LDA gives SnReMoS6 (P3m1) a magnetization M of 0.06 μB per atom. HSE06 gives HfMnCrO6 (No. 149) a magnetization M of 0.56 μB per atom.